Simulation summary

formula; method; intraband plasma energy ħω_p [eV]
cubic Laves phase CuBe₂; r2SCAN, from the optical spectrum; 5.89